1. orthorhombic CsCuMgF6 (Imma): r²SCAN average Bader volume of Cs 36.1 Å3, average Bader volume of Cu 6.9 Å3, average Bader volume of Mg 4.4 Å3, average Bader volume of F 14.2 Å3
2. trigonal K2Ti2Sn2O7 (P-3m1): r²SCAN average Bader volume of K 20.1 Å3, average Bader volume of Ti 8.5 Å3, average Bader volume of Sn 28.3 Å3, average Bader volume of O 17.6 Å3
3. K3TlCl4 (I4/mmm): r²SCAN+rVV10 average Bader volume of K 21.4 Å3, average Bader volume of Tl 32.2 Å3, average Bader volume of Cl 37.5 Å3
4. triclinic C30H38S12 (P-1): r²SCAN+rVV10 average Bader volume of C 9.4 Å3, average Bader volume of H 6.8 Å3, average Bader volume of S 24.7 Å3
5. La2Rh7P4 (Pmn21): r²SCAN average Bader volume of La 19.3 Å3, average Bader volume of Rh 16.2 Å3, average Bader volume of P 14.4 Å3
6. Cs3Ca2MgCl9 (P-3m1): r²SCAN+rVV10 average Bader volume of Cs 37.2 Å3, average Bader volume of Ca 12.6 Å3, average Bader volume of Mg 5.5 Å3, average Bader volume of Cl 32.4 Å3
7. tetragonal Li4Hg3Bi (I4/mmm): r²SCAN average Bader volume of Li 3.8 Å3, average Bader volume of Hg 33.9 Å3, average Bader volume of Bi 41.0 Å3
8. trigonal Cs3KMg2Cl8 (P-3m1): r²SCAN+rVV10 average Bader volume of Cs 41.1 Å3, average Bader volume of K 19.0 Å3, average Bader volume of Mg 5.9 Å3, average Bader volume of Cl 39.3 Å3
9. cubic TaMnCoRu (F-43m): r²SCAN average Bader volume of Ta 13.5 Å3, average Bader volume of Mn 11.0 Å3, average Bader volume of Co 13.4 Å3, average Bader volume of Ru 18.4 Å3
10. monoclinic Ca2ScHfO6 (P21/c): r²SCAN average Bader volume of Ca 11.7 Å3, average Bader volume of Sc 8.2 Å3, average Bader volume of Hf 9.8 Å3, average Bader volume of O 14.2 Å3
11. tetragonal La3Zn (P4/mmm): r²SCAN average Bader volume of La 33.5 Å3, average Bader volume of Zn 29.0 Å3
12. TlPb2YCl8 (P2/m): r²SCAN+rVV10 average Bader volume of Tl 31.3 Å3, average Bader volume of Pb 25.0 Å3, average Bader volume of Y 14.1 Å3, average Bader volume of Cl 34.0 Å3
13. monoclinic K5H3F2 (C2/m): r²SCAN average Bader volume of K 22.1 Å3, average Bader volume of H 19.5 Å3, average Bader volume of F 19.1 Å3
14. triclinic CaLa2FeO6 (P-1): r²SCAN+U average Bader volume of Ca 10.3 Å3, average Bader volume of La 18.4 Å3, average Bader volume of Fe 6.6 Å3, average Bader volume of O 12.5 Å3
15. rhombohedral YOCl: r²SCAN+rVV10 average Bader volume of Y 12.8 Å3, average Bader volume of O 14.3 Å3, average Bader volume of Cl 30.2 Å3
16. BaSrPt2As2 (P-3m1): r²SCAN+rVV10 average Bader volume of Ba 25.9 Å3, average Bader volume of Sr 18.4 Å3, average Bader volume of Pt 27.2 Å3, average Bader volume of As 24.0 Å3